Relaxed structures from a DFT study of C on Si's site near the interface of SiO2 on 4H-SiC(1-100)

They can include metastable forms and reference structures, such as a clean host or a free molecule. Learned potentials proposed many of the starting structures, and made any amorphous part.

A periodic cell (C81H4O69Si111, charge -1, net moment 1 μB), relaxed in r2SCAN:
265
Lattice="12.3112 0 0 0 10.0772 0 -0.1149 0.7693 25.09" pbc="T T T"
C 4.607 7.225 0.147
Si 7.581 5.053 0.215
Si 4.508 5.29 0.15
C 7.728 7.009 0.232
C 1.494 7.206 0.236
H 3.04 10.058 0.187
Si 1.461 5.313 0.306
Si 10.729 5.121 0.354
C 10.738 7.015 0.366
C 5.65 2.875 0.992
C 5.979 4.395 1.026
Si 3.02 2.809 1.097
C 9.147 4.516 1.144
Si 3.065 7.786 1.132
Si 6.166 7.787 1.058
Si -0.006 2.649 1.162
C 12.297 4.539 1.17
C 3.013 4.7 1.164
Si 9.204 7.732 1.194
Si 12.273 7.763 1.176
C 9.193 9.617 1.171
C 12.234 9.638 1.19
C 3.062 9.659 1.211
C 6.189 9.677 1.204
Si 9.184 2.664 1.282
C 4.617 2.204 1.898
Si 1.503 0.203 2.036
Si 4.632 0.255 2.015
C 1.545 2.094 2.023
Si 7.707 0.216 2.13
Si 10.718 0.186 2.093
C 10.795 2.076 2.083
C 7.811 1.998 2.184
Si 6.117 5.157 2.849
C 6.154 7.082 2.836
Si 9.178 5.193 2.916
Si 12.283 5.197 2.944
Si 3.05 5.254 2.934
C 3.06 7.144 2.915
C 12.291 7.1 2.939
C 9.216 7.092 2.952
Si 1.53 2.707 3.805
Si 4.622 2.72 3.756
Si 7.694 2.671 3.814
Si 10.754 2.688 3.841
C 1.519 4.597 3.836
C 4.589 4.601 3.801
C 7.651 4.573 3.807
C 10.735 4.581 3.821
Si 1.518 7.749 3.815
Si 7.67 7.713 3.81
Si 10.75 7.728 3.832
Si 4.618 7.752 3.765
C 1.507 9.636 3.819
C 4.607 9.653 3.797
C 7.676 9.586 3.872
C 10.741 9.615 3.856
Si 3.062 0.185 4.685
Si 6.142 0.184 4.703
Si 9.208 0.18 4.738
Si 12.286 0.183 4.717
C -0.005 2.079 4.717
C 3.078 2.081 4.666
C 6.135 2.075 4.692
C 9.236 2.073 4.771
Si 1.515 5.223 5.608
Si 4.602 5.226 5.572
Si 7.668 5.208 5.579
Si 10.743 5.217 5.593
C 1.52 7.119 5.605
C 4.609 7.126 5.565
C 7.677 7.099 5.596
C 10.755 7.109 5.612
Si 3.066 2.702 6.449
Si -0.019 2.702 6.484
Si 6.14 2.697 6.45
Si 9.233 2.699 6.51
C 3.064 4.594 6.489
C 6.127 4.585 6.467
C 9.216 4.589 6.493
C 12.28 4.593 6.5
Si -0.024 7.739 6.497
Si 3.069 7.742 6.471
Si 6.146 7.74 6.467
Si 9.214 7.736 6.489
C -0.021 9.627 6.499
C 3.057 9.63 6.475
C 6.141 9.627 6.486
C 9.225 9.622 6.515
C 4.601 2.074 7.327
Si 4.6 10.256 7.349
C 1.519 2.077 7.354
C 7.676 2.075 7.365
C 10.774 2.083 7.42
Si 1.518 10.26 7.368
Si 7.682 10.259 7.371
Si 10.761 10.262 7.398
Si 6.131 5.219 8.229
C 6.152 7.112 8.246
Si 3.064 5.218 8.273
Si 9.217 5.224 8.263
Si 12.271 5.222 8.279
C -0.029 7.115 8.29
C 3.071 7.115 8.267
C 9.22 7.116 8.275
Si 1.502 2.694 9.123
Si 4.603 2.7 9.076
Si 7.673 2.703 9.123
C 7.664 4.591 9.104
Si 1.523 7.74 9.149
Si 4.63 7.728 9.139
C 4.604 9.612 9.125
Si 10.767 2.709 9.194
C 1.5 4.585 9.15
C 4.616 4.59 9.169
C 10.738 4.602 9.218
Si 7.684 7.744 9.151
Si 10.739 7.745 9.184
C 1.512 9.627 9.156
C 7.689 9.629 9.152
C 10.767 9.633 9.184
C 3.064 2.044 9.919
C 6.117 2.066 9.966
C 9.207 2.076 10.031
Si 3.07 10.224 10.008
Si 6.137 10.259 9.995
Si 9.226 10.27 10.048
C 0.002 2.095 10.117
Si -0.012 10.267 10.084
Si 7.656 5.231 10.846
Si 1.493 5.232 10.915
C 1.527 7.123 10.934
C 4.671 7.11 10.933
C 7.688 7.129 10.943
Si 4.655 5.216 10.979
Si 10.727 5.254 11.02
C 10.721 7.147 11
Si 3.045 2.696 11.614
Si 6.076 2.673 11.714
C 3.042 4.584 11.749
Si 9.218 2.683 11.798
C 9.129 4.56 11.782
Si 3.118 7.694 11.777
Si -0.021 7.76 11.812
Si 6.181 7.797 11.832
C 3.082 9.565 11.798
C 6.145 9.672 11.768
C 9.228 9.69 11.843
Si -0.003 2.751 11.929
C 6.214 4.546 11.862
C -0.035 4.646 11.93
Si 9.184 7.813 11.878
C -0.011 9.623 11.887
C 4.524 2.087 12.598
C 7.611 2.114 12.637
C 1.621 2.046 12.654
C 10.745 2.085 12.721
Si 1.575 10.219 12.688
Si 4.599 10.272 12.656
Si 7.656 10.325 12.675
Si 10.769 10.288 12.79
O 8.703 4.941 13.156
O 3.285 6.924 13.238
O -0.06 7.102 13.319
Si 7.159 4.445 13.524
Si 2.995 5.331 13.453
O 6.387 7.491 13.466
O 8.98 7.559 13.515
Si 0.089 5.502 13.612
H 10.678 2.474 13.747
O 7.314 2.832 13.893
O 2.131 2.514 13.959
Si 3.774 2.771 14.129
H 4.631 9.818 14.062
O 1.568 5.241 14.202
O 1.724 9.717 14.224
O 7.615 9.718 14.194
O 4.01 4.4 14.332
Si 7.66 8.088 14.338
O 10.825 9.825 14.366
O 11.38 5.081 14.792
O 6.651 5.119 14.869
O 4.206 2.081 15.5
Si 1.759 9.008 15.669
O 2.792 7.75 15.754
O 7.651 7.812 15.933
Si 11.186 9.416 15.895
O 0.236 8.527 15.973
Si 11.319 4.692 16.36
Si 6.104 5.173 16.384
O 5.077 6.428 16.448
O 10.993 3.108 16.47
O 9.956 8.678 16.606
O 11.508 0.628 16.797
Si 3.991 7.542 16.839
O 2.278 10.114 16.75
Si 4.187 2.852 16.925
O 5.473 3.803 16.97
O 2.939 3.868 17.09
O 0.435 4.943 17.124
O 10.109 5.479 17.068
O 4.624 9.045 17.099
Si 8.503 8.362 17.24
O 7.409 5.286 17.282
Si 11.678 2.043 17.48
O 0.917 2.438 17.716
Si 3.582 10.165 17.727
Si 1.515 3.942 17.833
O 4.163 1.589 17.946
O 7.775 9.658 17.944
Si 8.795 5.551 18.014
O 3.272 7.114 18.23
O 8.672 7.159 18.351
O 11.012 2.138 18.94
O 8.906 4.376 19.141
O 3.173 9.607 19.193
O 1.78 4.361 19.366
Si 8.003 10.225 19.486
Si 3.318 8.029 19.573
O 9.572 9.808 19.626
O 7.873 1.81 19.757
O 4.782 7.798 20.198
Si 8.538 3.27 20.308
O 2.044 7.618 20.445
O 11.657 8.176 20.377
O 6.989 9.339 20.441
Si 11.251 2.171 20.546
Si 10.631 9.388 20.774
Si 1.175 4.362 20.868
O 0.174 3.099 21.004
O 11.498 0.657 21.07
O 9.875 2.809 21.103
O 0.353 5.755 21.056
Si 0.585 7.362 21.083
Si 6.085 8.123 21.101
O 6.88 6.718 21.294
O 7.737 4.21 21.394
O 2.409 4.17 21.924
O 9.616 8.984 21.955
Si 7.767 5.658 22.17
O 9.214 6.428 22.326
O 5.497 8.516 22.54
O 0.641 7.918 22.581
Si 9.342 7.881 23.081
O 2.94 9.05 23.129
Si 2.711 4.537 23.476
O 7.305 5.425 23.71
O 4.054 5.459 23.717
Si 1.411 8.829 23.655
Si 4.477 9.053 23.655
O 0.737 10.323 23.672
O 4.933 10.63 23.838
O 10.461 0.869 23.888
O 7.571 1.053 23.921
O 1.423 5.447 23.889
O 7.965 8.196 23.924
H 10.672 5.475 24.032
O 10.634 8.11 24.034
O 2.824 3.285 24.538
Si 11.951 1.045 24.566
Si 9.045 1.236 24.63
Si 6.127 1.278 24.691
O -0.098 2.658 24.764
O 9.144 2.847 24.843
O 5.862 2.91 24.932

A periodic cell (C81H4O69Si111, charge -1, net moment 1 μB), relaxed in r2SCAN:
265
Lattice="12.3112 0 0 0 10.0772 0 -0.1149 0.7693 25.09" pbc="T T T"
C 4.581 7.235 0.137
Si 7.569 5.176 0.204
Si 4.569 5.311 0.188
C 7.781 7.073 0.175
C 1.491 7.181 0.239
H 3.055 10.04 0.2
Si 1.491 5.282 0.316
Si 10.729 5.127 0.36
C 10.746 7.024 0.379
Si 3.144 2.79 1.099
C 9.126 4.538 1.135
C 6.058 4.792 1.077
Si 6.162 7.7 1.064
Si 3.062 7.766 1.129
Si 9.092 2.7 1.221
Si 12.303 2.65 1.157
C 12.299 4.532 1.173
C 3.051 4.68 1.178
Si 9.209 7.748 1.194
Si 12.283 7.756 1.185
C 3.046 9.629 1.219
C 6.172 9.575 1.208
C 9.189 9.642 1.19
C 12.232 9.64 1.202
C 6.12 2.292 1.341
Si 1.508 0.2 2.043
Si 4.613 0.162 2.048
C 7.478 2.041 2.049
C 1.58 2.092 2.012
C 4.736 2.068 1.983
Si 7.654 0.141 2.117
Si 10.713 0.186 2.098
C 10.707 2.08 2.064
Si 6.102 5.224 2.834
Si 3.059 5.244 2.94
Si 9.162 5.201 2.912
Si 12.282 5.196 2.945
C 3.059 7.135 2.924
C 6.143 7.129 2.904
C 12.286 7.098 2.947
C 9.2 7.101 2.953
Si 1.529 2.706 3.798
Si 4.61 2.71 3.783
Si 7.618 2.702 3.811
Si 10.731 2.701 3.82
C 1.514 4.594 3.838
C 4.589 4.595 3.809
C 7.632 4.586 3.802
C 10.724 4.588 3.815
Si 1.518 7.742 3.82
Si 4.611 7.747 3.799
Si 7.653 7.726 3.826
Si 10.741 7.725 3.832
C 1.5 9.632 3.825
C 4.593 9.628 3.834
C 7.672 9.607 3.878
C 10.734 9.615 3.857
Si 3.049 0.182 4.697
Si 6.124 0.177 4.72
Si 9.201 0.177 4.734
Si 12.279 0.181 4.715
C 3.06 2.077 4.681
C 6.113 2.07 4.718
C 9.186 2.074 4.699
C 12.284 2.079 4.696
Si 1.506 5.221 5.608
Si 4.588 5.218 5.576
Si 7.652 5.215 5.577
Si 10.732 5.219 5.589
C 1.51 7.116 5.611
C 4.593 7.113 5.591
C 7.667 7.105 5.606
C 10.743 7.11 5.612
Si 3.047 2.701 6.457
Si 6.122 2.699 6.466
Si 9.2 2.7 6.477
Si 12.275 2.702 6.469
C 3.05 4.589 6.497
C 6.117 4.585 6.473
C 9.2 4.588 6.483
C 12.266 4.592 6.496
Si 3.057 7.736 6.484
Si 6.131 7.735 6.478
Si 9.204 7.736 6.491
Si 12.278 7.737 6.497
C 3.043 9.627 6.485
C 6.129 9.623 6.496
C 9.211 9.626 6.512
C 12.278 9.626 6.499
C 4.584 2.072 7.335
C 1.496 2.075 7.351
C 7.663 2.074 7.361
C 10.746 2.083 7.388
Si 1.504 10.258 7.372
Si 4.586 10.254 7.357
Si 7.67 10.257 7.375
Si 10.748 10.261 7.393
Si 6.119 5.219 8.234
Si 3.051 5.217 8.278
Si 9.204 5.222 8.258
Si 12.259 5.221 8.276
C 3.058 7.112 8.278
C 6.142 7.111 8.256
C 9.209 7.116 8.275
C 12.271 7.114 8.291
Si 1.485 2.693 9.12
Si 4.589 2.7 9.081
Si 7.662 2.703 9.122
C 7.653 4.59 9.103
Si 4.619 7.727 9.146
C 4.593 9.611 9.13
Si 10.748 2.709 9.178
C 1.486 4.584 9.152
C 4.605 4.589 9.173
C 10.725 4.601 9.212
Si 1.51 7.739 9.154
Si 7.673 7.743 9.156
Si 10.728 7.744 9.184
C 1.498 9.626 9.159
C 7.678 9.628 9.154
C 10.754 9.633 9.18
C 3.048 2.043 9.918
C 6.107 2.066 9.964
C 9.195 2.075 10.026
Si 3.056 10.223 10.01
Si 6.126 10.259 9.998
Si 9.215 10.269 10.05
C -0.018 2.094 10.108
Si -0.026 10.267 10.084
Si 7.646 5.231 10.846
Si 1.481 5.232 10.916
C 1.515 7.123 10.938
C 4.662 7.109 10.939
C 7.679 7.129 10.947
Si 4.645 5.216 10.982
Si 10.716 5.254 11.017
C 10.71 7.147 11
Si 3.032 2.696 11.613
Si 6.066 2.673 11.714
C 3.03 4.584 11.749
Si 9.208 2.683 11.794
C 9.12 4.559 11.778
Si 3.107 7.694 11.78
Si -0.032 7.76 11.814
Si 6.172 7.798 11.838
C 3.071 9.565 11.8
C 6.136 9.672 11.77
C 9.219 9.69 11.845
Si -0.017 2.751 11.925
C 6.205 4.546 11.863
C -0.048 4.646 11.931
Si 9.174 7.813 11.882
C -0.022 9.623 11.887
C 4.513 2.087 12.594
C 7.602 2.114 12.635
C 1.609 2.046 12.652
C 10.733 2.085 12.719
Si 1.565 10.219 12.69
Si 4.589 10.273 12.656
Si 7.647 10.326 12.677
Si 10.76 10.289 12.795
O 8.699 4.941 13.152
O 3.275 6.924 13.239
O 12.239 7.103 13.32
Si 7.154 4.446 13.524
Si 2.985 5.332 13.454
O 6.381 7.495 13.472
O 8.973 7.562 13.52
Si 0.078 5.503 13.615
H 10.666 2.478 13.743
O 7.309 2.833 13.891
O 2.121 2.517 13.956
Si 3.765 2.773 14.126
H 4.622 9.82 14.063
O 1.559 5.241 14.2
O 1.718 9.715 14.224
O 7.608 9.722 14.197
O 4.003 4.401 14.328
Si 7.654 8.092 14.345
O 10.824 9.831 14.372
O 11.378 5.087 14.802
O 6.655 5.123 14.87
O 4.207 2.082 15.493
Si 1.76 9.004 15.67
O 2.793 7.746 15.754
O 7.65 7.821 15.942
Si 11.188 9.418 15.901
O 0.236 8.525 15.974
Si 11.331 4.692 16.37
Si 6.114 5.173 16.388
O 11.013 3.106 16.464
O 5.083 6.424 16.452
O 9.956 8.679 16.608
O 2.282 10.11 16.748
O 11.514 0.626 16.808
Si 3.996 7.54 16.838
Si 4.197 2.852 16.918
O 5.488 3.797 16.964
O 2.955 3.875 17.08
O 0.448 4.942 17.135
O 10.122 5.475 17.083
O 4.628 9.044 17.09
O 7.422 5.283 17.282
Si 8.506 8.364 17.25
Si 11.7 2.046 17.478
O 0.942 2.435 17.702
Si 3.588 10.164 17.722
Si 1.536 3.94 17.834
O 4.169 1.588 17.938
Si 8.805 5.549 18.024
O 7.785 9.657 17.966
O 3.276 7.115 18.229
O 8.679 7.158 18.355
O 11.046 2.167 18.941
O 8.916 4.377 19.153
O 3.183 9.608 19.189
O 1.82 4.344 19.368
Si 8.038 10.225 19.506
Si 3.352 8.032 19.57
O 9.614 9.812 19.613
O 7.911 1.809 19.782
O 4.837 7.816 20.149
Si 8.572 3.273 20.33
O 11.725 8.184 20.329
Si 11.296 2.185 20.546
O 2.106 7.613 20.477
O 7.035 9.344 20.477
Si 10.697 9.392 20.74
Si 1.228 4.36 20.877
O 11.556 0.663 21.044
O 0.221 3.101 21.019
O 0.398 5.753 21.043
O 9.919 2.815 21.111
Si 0.626 7.359 21.072
Si 6.116 8.113 21.096
O 6.922 6.712 21.264
O 7.781 4.211 21.422
O 2.466 4.178 21.933
O 9.71 8.985 21.936
Si 7.792 5.672 22.18
O 9.24 6.445 22.339
O 5.482 8.444 22.532
O 0.627 7.906 22.574
Si 9.387 7.907 23.069
O 2.925 9.02 23.105
Si 2.781 4.537 23.491
Si 4.458 8.999 23.64
O 4.105 5.47 23.745
O 7.303 5.474 23.709
Si 1.405 8.803 23.655
O 0.74 10.305 23.684
O 4.941 10.572 23.793
O 7.603 0.929 23.891
O 10.469 0.871 23.902
O 1.461 5.408 23.904
O 8.021 8.303 23.884
H 10.674 5.482 24.039
O 10.668 8.112 24.047
O 2.922 3.271 24.542
Si 11.962 1.036 24.575
Si 9.042 1.206 24.619
Si 6.16 1.113 24.667
O -0.098 2.654 24.766
O 9.057 2.829 24.814
O 5.999 2.709 25.069

A periodic cell (C81H4O69Si111, charge +1, net moment 1 μB), relaxed in r2SCAN:
265
Lattice="12.3112 0 0 0 10.0772 0 -0.1149 0.7693 25.09" pbc="T T T"
Si 4.487 5.291 0.136
C 4.624 7.209 0.149
Si 7.593 5.054 0.172
C 7.736 7.008 0.226
C 1.502 7.2 0.231
H 3.035 10.046 0.17
Si 10.744 5.132 0.333
Si 1.462 5.313 0.298
C 10.745 7.021 0.355
C 5.662 2.85 0.995
C 6.002 4.351 1.05
Si 0.008 2.652 1.146
Si 3 2.826 1.079
C 9.147 4.524 1.129
Si 3.063 7.775 1.132
Si 6.177 7.761 1.063
Si 9.248 2.695 1.236
C 12.3 4.537 1.166
C 3.022 4.699 1.17
Si 9.215 7.717 1.195
Si 12.283 7.759 1.174
C 9.203 9.616 1.165
C 12.247 9.638 1.181
C 3.068 9.653 1.194
C 6.195 9.672 1.203
C 4.675 2.202 1.901
Si 1.51 0.191 2.038
Si 4.624 0.226 2.011
C 1.567 2.089 2.02
Si 7.718 0.143 2.132
Si 10.739 0.169 2.093
C 10.796 2.067 2.079
C 7.881 1.978 2.218
C 6.156 7.078 2.837
Si 6.099 5.164 2.884
Si 9.186 5.199 2.918
Si 12.284 5.2 2.945
Si 3.042 5.262 2.947
C 3.061 7.146 2.912
C 12.293 7.1 2.933
C 9.219 7.091 2.95
Si 1.531 2.712 3.814
Si 4.61 2.743 3.792
Si 10.765 2.694 3.843
C 1.517 4.599 3.834
C 4.579 4.61 3.811
C 7.648 4.582 3.802
C 10.734 4.581 3.814
Si 1.516 7.749 3.824
Si 7.676 7.702 3.822
Si 10.757 7.723 3.84
Si 4.613 7.75 3.774
C 1.511 9.638 3.813
C 4.611 9.661 3.788
Si 7.682 2.705 3.879
C 7.682 9.585 3.872
C 10.747 9.613 3.85
Si -0.02 0.181 4.724
Si 3.059 0.186 4.694
Si 6.14 0.181 4.715
C -0.004 2.079 4.709
C 3.077 2.083 4.663
C 6.126 2.078 4.687
C 9.234 2.065 4.745
Si 9.22 0.164 4.75
Si 1.511 5.228 5.617
Si 4.593 5.236 5.594
Si 7.664 5.219 5.598
Si 10.744 5.22 5.6
C 1.519 7.122 5.601
C 4.607 7.133 5.563
C 7.675 7.104 5.595
C 10.755 7.11 5.608
Si -0.021 2.705 6.489
Si 3.061 2.707 6.464
Si 6.131 2.703 6.47
Si 9.226 2.702 6.515
C 3.059 4.598 6.49
C 6.123 4.589 6.465
C 9.211 4.589 6.484
C 12.277 4.594 6.495
Si -0.024 7.74 6.506
Si 3.065 7.745 6.482
Si 6.142 7.744 6.479
Si 9.217 7.736 6.499
C -0.021 9.628 6.495
C 3.057 9.634 6.47
C 6.139 9.631 6.481
C 9.224 9.623 6.513
C 1.515 2.08 7.349
C 4.596 2.076 7.326
C 7.672 2.077 7.356
C 10.767 2.084 7.404
Si 1.516 10.262 7.376
Si 4.597 10.258 7.36
Si 7.681 10.259 7.38
Si 10.762 10.261 7.406
Si 6.127 5.223 8.242
C 6.149 7.115 8.243
Si 3.059 5.223 8.286
Si 9.215 5.226 8.272
Si 12.268 5.225 8.287
C -0.031 7.117 8.287
C 3.068 7.118 8.264
C 9.218 7.117 8.271
Si 1.499 2.697 9.13
Si 4.599 2.704 9.087
Si 7.669 2.706 9.132
C 1.497 4.587 9.149
C 7.661 4.593 9.1
Si 4.627 7.731 9.147
C 4.602 9.615 9.122
C 7.686 9.631 9.148
Si 10.762 2.712 9.197
C 4.612 4.593 9.168
C 10.735 4.603 9.213
Si 1.52 7.743 9.157
Si 7.681 7.746 9.158
Si 10.738 7.746 9.191
C 1.51 9.63 9.153
C 10.765 9.635 9.18
C 3.06 2.047 9.917
C 6.115 2.069 9.963
C 9.204 2.078 10.025
Si 3.067 10.226 10.015
Si 6.134 10.262 10.002
C -0.004 2.097 10.11
Si -0.015 10.27 10.09
Si 9.223 10.272 10.054
Si 1.49 5.235 10.923
Si 7.652 5.234 10.853
C 1.525 7.126 10.932
C 4.668 7.112 10.93
C 7.686 7.132 10.938
Si 4.652 5.219 10.989
Si 10.725 5.257 11.026
C 10.718 7.149 10.997
Si 3.042 2.699 11.619
Si 6.072 2.675 11.721
C 3.039 4.587 11.749
Si 9.216 2.685 11.802
C 9.127 4.561 11.779
Si 3.115 7.697 11.781
Si -0.024 7.764 11.815
Si 6.178 7.8 11.835
C 3.079 9.568 11.796
C 6.143 9.674 11.766
C 9.226 9.692 11.84
Si -0.007 2.754 11.933
C 6.211 4.549 11.861
C -0.038 4.649 11.928
Si 9.181 7.816 11.881
C -0.013 9.626 11.883
C 4.521 2.088 12.597
C 7.609 2.115 12.636
C 1.618 2.048 12.653
C 10.742 2.087 12.718
Si 1.573 10.22 12.694
Si 4.597 10.274 12.66
Si 7.653 10.327 12.679
Si 10.767 10.291 12.794
O 8.701 4.944 13.15
O 3.284 6.926 13.236
O 12.246 7.104 13.316
Si 7.159 4.448 13.531
Si 2.993 5.334 13.46
O 6.384 7.489 13.461
O 8.976 7.559 13.511
Si 0.084 5.505 13.617
H 10.674 2.477 13.744
O 7.312 2.834 13.889
O 2.128 2.521 13.953
Si 3.772 2.772 14.133
H 4.63 9.814 14.063
O 1.564 5.244 14.2
O 1.725 9.711 14.222
O 7.611 9.715 14.192
O 4.011 4.401 14.328
Si 7.655 8.085 14.339
O 10.823 9.823 14.362
O 11.37 5.077 14.786
O 6.655 5.123 14.873
O 4.205 2.077 15.499
Si 1.756 9.004 15.672
O 2.787 7.745 15.758
O 7.644 7.806 15.931
Si 11.183 9.414 15.894
O 0.232 8.525 15.969
Si 11.312 4.693 16.357
Si 6.101 5.172 16.389
O 5.073 6.425 16.448
O 10.983 3.111 16.471
O 9.95 8.675 16.599
O 2.274 10.113 16.749
O 11.5 0.626 16.795
Si 3.989 7.539 16.84
Si 4.188 2.849 16.924
O 5.474 3.799 16.968
O 2.938 3.866 17.081
O 0.432 4.944 17.114
O 10.106 5.487 17.063
O 4.62 9.042 17.106
Si 8.498 8.362 17.232
O 7.403 5.285 17.292
Si 11.673 2.043 17.472
O 0.911 2.438 17.712
Si 3.578 10.166 17.724
Si 1.511 3.941 17.814
O 4.16 1.588 17.948
O 7.769 9.662 17.932
Si 8.794 5.559 18.007
O 3.275 7.108 18.237
O 8.666 7.166 18.352
O 11.01 2.134 18.939
O 8.914 4.392 19.148
O 3.166 9.61 19.194
O 1.774 4.36 19.354
Si 7.998 10.236 19.463
Si 3.306 8.034 19.566
O 9.564 9.811 19.623
O 7.872 1.817 19.747
O 4.758 7.804 20.234
Si 8.544 3.271 20.29
O 2.034 7.625 20.449
O 11.639 8.167 20.393
O 6.984 9.354 20.431
Si 11.248 2.169 20.539
Si 1.167 4.351 20.845
Si 10.622 9.393 20.763
O 0.173 3.089 21.014
O 11.489 0.655 21.081
O 9.871 2.808 21.105
O 0.354 5.745 21.068
Si 0.576 7.353 21.072
Si 6.087 8.137 21.078
O 6.886 6.734 21.29
O 7.737 4.206 21.394
O 2.413 4.158 21.912
O 9.601 8.996 21.956
Si 7.763 5.657 22.14
O 9.207 6.422 22.357
O 5.536 8.537 22.548
O 0.638 7.894 22.587
Si 9.339 7.889 23.068
O 2.948 9.031 23.133
Si 2.715 4.527 23.446
Si 1.411 8.814 23.636
Si 4.482 9.034 23.632
O 4.066 5.446 23.717
O 7.274 5.423 23.692
O 0.756 10.318 23.67
O 10.472 0.877 23.89
O 7.569 1.062 23.921
O 1.436 5.425 23.897
O 7.968 8.214 23.937
O 4.911 10.635 23.853
H 10.683 5.471 24.017
O 10.63 8.123 24.032
O 2.872 3.283 24.535
Si 11.971 1.042 24.552
Si 9.059 1.227 24.615
Si 6.135 1.212 24.679
O -0.084 2.659 24.758
O 9.112 2.846 24.824
O 5.944 2.93 25.022
